Simulation summary

At the GGA-PBEsol level, TaWIr6 (P4/mmm) shows a formation enthalpy of -0.49 eV per atom.
At the r²SCAN level, ScAgZn2 (Fm-3m) shows a formation enthalpy of -0.29 eV per atom.